DFT results

r2SCAN + spin-orbit coupling run on O4 Sn2 Ti1 (P42/mbc, no. 135), valence-band holes (remark: The undoped crystal's own electrons and holes change the coefficient by 10 μV/K or more up to 10¹⁸ per cm³ at 900 K, and the second set's often at heavier doping and lower temperature too. Those values hang on the gap, and on giving electrons and holes the same relaxation time. r2SCAN usually makes a gap too narrow) finished: Seebeck coefficient at 900 K (doping 1e+18 per cm³) = 677 μV/K, Seebeck coefficient at 900 K (doping 1e+19 per cm³) = 538 μV/K, Seebeck coefficient at 900 K (doping 1e+20 per cm³) = 341 μV/K, Seebeck coefficient at 900 K (doping 1e+21 per cm³) = 150 μV/K
r2SCAN+rVV10 run on As2 Pt1 Rb2 (Cmcm, no. 63) finished: theoretical least direct gap = 0.59 eV, theoretical band gap with spin-orbit coupling = 0.57 eV